First-principles data

Formula, Symmetry, Method, net magnetic moment μ [μ_B/atom]
Ce2AsO2, P-3m1, r²SCAN, 0.00